Computed values

The (100) surface of CsSc3S5 in C2/m was studied in r2SCAN+rVV10, where its surface energy per unit area equals 0.61 J/m^2.
In experiments on InAs (F-43m), the surface energy is 0.43 J/m² (single crystal, (110) face, indentation). Within r2SCAN, the rock-salt indium(III) arsenide(210) surface is found to have a surface energy per unit area of 0.50 J/m^2.
the tetragonal PtCr2O6(101) surface in P42/mnm, No. 136 was studied in r2SCAN, where its surface energy per unit area equals 1.48 J/m^2.
Within RPBE, the hexagonal NiSn(10-10) surface in P63/mmc, No. 194 is found to have a RPBE-calculated hydrogen adsorption energy ΔE_H* of -0.37 eV, a RPBE-calculated chlorine adsorption energy ΔE_Cl* of -0.68 eV and a RPBE adsorption energy difference E_ads(H) − E_ads(Cl) of 0.31 eV.
Within r2SCAN, orthorhombic LuHf2Ta4N8 in Cmcm, No. 63 is found to have a V/N of 11.3 A^3/atom.
Within r2SCAN, orthorhombic YNbC2 in Pnma, No. 62 is found to have a crystallographic density Dx of 6.12 g/cm³, a ΔE vs. competing phases of 47 meV per atom, an atomization energy per atom of 6.97 eV per atom and an electronic density of states at the Fermi level N(EF) of 0.26 per eV per atom.
Within r2SCAN, trigonal MgZnGeSeBrCl3 in P3m1, No. 156 is found to have a ΔHf of -1.28 eV per atom.
Within r2SCAN, cubic ScMo2 in Fd-3m, No. 227 is found to have a ΔHf of 0.02 eV per atom.
Within r2SCAN, InGaN2 in I-42d is found to have a B0 of 166 GPa.
Sn3Sb2SeI4 in R3m was studied in r2SCAN+rVV10, where its magnetic moment equals 0.00 μB per atom.
the cubic Na3Ba2Th3F18(211) surface in Im-3m, No. 229 was studied in r2SCAN, where its ionisation energy equals 3.06 eV.
orthorhombic Ni6Ge3Sb in Pmc21, No. 26 was studied in r2SCAN, where its shear modulus of elasticity equals 62 GPa and its Young's modulus E equals 166 GPa.
Within r2SCAN+rVV10, full-Heusler Ru2HfSn is found to have a magnetic moment of 0.00 μB per atom.
rhombohedral Y3PuGe3 in R3c, No. 161 was studied in r2SCAN, where its ΔHf equals -0.91 eV per atom.
orthorhombic Mn5Ge2 in Ibam, No. 72 was studied in r2SCAN, where its V/N equals 14.6 A^3/atom.
Hg9Cd9Zn2Te4S16 in P2 was studied in r2SCAN+rVV10, where its V/N equals 26.2 A^3/atom.